Q: What does DD-PBE0 on HSE06 geometries give for Sb on Zr's site in monoclinic ZrO2 in P21/c (charge 0, spin 1/2, about C1 symmetry, nucleus: Zr with 7 O at 2.05 to 2.28 Å, 3.89 Å from the atom with the most spin) (remark: this charge is never the stable one)?
A: The ⁹¹Zr quadrupole coupling constant C_Q is -21.6 MHz and the Voronoi spin population of the atom is 0.011 electrons.